## pristine (100) surface of TiN, reaction SiMe2(NMe2)2 → SiMe2(NMe2)* + NMe2* (SiMe2(NMe2)2 = bis(dimethylamino)dimethylsilane), A = 1.16 nm², P = 10 Pa
transition-state theory on rev-vdW-DF2//r2SCAN+rVV10 results
remark: this method missed its lab check on sticking probabilities; the product can fall back, so it assumes a further step that takes 1 s
log10 of the site-normalized net reaction rate in s⁻¹ at 150 °C, with competing channels neglected: -3.9
log10 of the site-normalized net reaction rate in s⁻¹ at 250 °C, with competing channels neglected: -4.6
log10 of the site-normalized net reaction rate in s⁻¹ at 350 °C, with competing channels neglected: -6.2
log10 of the site-normalized net reaction rate in s⁻¹ at 450 °C, with competing channels neglected: -7.5

## [MoO3F(H2O)]⁻(aq), distorted trigonal bipyramidal, singlet
ωB97M-V/SMD//B3LYP-D4 with no outer waters results
HOMO energy: -10.288 eV
LUMO energy level (E_LUMO, potentially a diffuse state): 0.784 eV
gas-to-solution transfer energy (continuum solvent model): -300.1 kJ mol⁻¹
dipole moment (origin at the center of mass): 6.75 D

## zinc blende GeSi (F-43m), Li_{Si}
r2SCAN results
remark: this charge state isn't settled
shortest Li–Ge bond length, q = -1: 2.32 angstrom
displacement of Li from the lattice site in charge state -1: 0.26 angstrom

## gaseous FeBr2
PBE0-D3(BJ) results
coordination bond length Fe-Br, central atom to ligand: 2.271 angstrom
central Fe atomic charge from intrinsic atomic orbitals: 1.18 e
QTAIM charge on the central Fe: 1.17 e

## shorted FeCAP made of (001)-oriented Pca21 Hf0.5Zr0.5O2 and (111)-oriented, titanium-terminated TiN electrodes, 8 cation planes thick, ordered alloy, rock-salt TiN strained to fit the film, abrupt single-domain model, polarization counted from cubic fluorite, with 1/2 O removed for each outermost cation at its top interface, polarized toward the top interface
spin-polarized r2SCAN+rVV10 on geometries relaxed without spin results
remark: not checked against measurements; the film became distorted at an interface; the reference film became distorted at an interface; includes any change in the interface's reconstruction
ΔE vs. stoichiometric interface (ref. O2, 0 K, no correction): 5.69 eV per O removed

## Ir (Fm-3m), isolated 4.04 nm thick (100) slab, 21 ML thick
PBEsol on rescaled r2SCAN geometries results
remark: not checked against measurements
energy per atom relative to the bulk crystal at 0 K: 0.144 eV atom⁻¹
(E − E_bulk)/A at 0 K (A the nominal surface area): 3.30 J m-2

## diamond cubic Si (Fd-3m), Al on Si's site next to interstitial Ni, charge 0, spin 1/2, about Cs symmetry, nucleus: Si with 1 Ni at 2.31 Å, 3 Si at 2.34 to 2.37 Å and 1 Al at 2.56 Å, 2.31 Å from the atom with the most spin, mean of 2 alike
HSE06 results
remark: the isotropic part lacks core polarization
smallest-magnitude principal value of the ²⁹Si hyperfine tensor: 4.41 MHz
²⁹Si hyperfine parameter A_2 (principal values ordered by magnitude): 7.63 MHz
largest-magnitude principal component of A(²⁹Si): -27.1 MHz

## O interstitial in amorphous InGaZnO4 (cooling rate 3 K/ps), charge -1, with O bonded to Zn at 1.95 Å, Zn at 2.06 Å
r2SCAN results
remark: a learned potential made the glass
net charge on that O (Bader partitioning): -0.90 e

## LaOs2Si2 (I4/mmm), at the r2SCAN equilibrium geometry
HSE06 results
areal ballistic conductance for transport normal to the (001) plane: 0.617 ×10¹⁵ S/m²
areal ballistic conductance for transport normal to the (100) plane: 0.352 ×10¹⁵ S/m²
areal ballistic conductance for transport normal to the (110) plane: 0.357 ×10¹⁵ S/m²
areal ballistic conductance for transport normal to the (101) plane: 0.404 ×10¹⁵ S/m²
areal ballistic conductance for transport normal to the (111) plane: 0.367 ×10¹⁵ S/m²

## isolated Mo adatom on W(110) with 25% Ir in the top layer
r2SCAN+rVV10 results
remark: the added element's arrangement is assumed
distance to the closest Ir atom at the energetically most favorable site: 2.43 angstrom
vertical adatom height in the most favourable adsorption site, referenced to the clean surface's outermost atom: 1.59 angstrom
Bader charge at the most stable site: 0.12 e
adatom local spin magnetic moment, magnitude, by Hirshfeld analysis at the energetically most favourable site: 0.00 μ_B

## LaCl3(10-10) facet, reaction La* + 3 Cl* + CO(g) → La vacancy + LaCl3(CO)(g) at a top La atom (originally bonded to 8 Cl), simulation cell with a 1.96 nm² cross-section parallel to the surface
ωB97M-V//r2SCAN+rVV10 results
remark: not checked against measurements
overall energy of reaction per atom etched: 4.96 eV

## CsCl-type AlPd
TASK results
remark: not checked against measurements
total Fermi surface area, summed over both spins: 37.3 Å⁻²
mean Fermi velocity v_F: 12.3 ×10⁵ m/s
N(E_F): 0.269 states/(eV atom)